With PBE0-1/3, we obtain for Sc2GaN3 (P-3m1) (biaxial ε∥ = -1%, (0001) plane) a computed minimum direct band gap of 4.489 eV.
With HSE06, we obtain for Cd2ZnSeTe2 (I-4m2) (+2.4% shear deformation between [001] and [100]) a computed minimum direct band gap of 1.452 eV, an energy relative to the unstrained structure of 1.367 meV per atom and a shear stress σs of 0.588 GPa.
With B1WC, we obtain for Mg2Cd5Se2Te5 (R3m) a computed minimum direct band gap of 1.288 eV.
Calculations on Na2TlNbO4 (I-42m) (-3% equibiaxial strain in (001), other strain components zero) with GAM yield a computed minimum direct band gap of 3.522 eV.
Calculations on CuAu-I GaAlAs2 with mBEEF yield a computed minimum direct band gap of 1.594 eV.
Calculations on Na3TeF (Pm-3m) (at 2 GPa) with GW (G₀W₀@LDA) yield a computed minimum direct band gap of 4.406 eV.
Calculations on ZrSn2S3Se3 (P3m1) (+1.5% uniaxial strain along [11-20], other dimensions held) with evGW0@r2SCAN yield a computed minimum direct band gap of 2.162 eV.
Calculations on CdZn4Se4Te (Cm) (cell parameters taken from MgZn4Se4Te) with HSE06 yield a computed minimum direct band gap of 1.878 eV.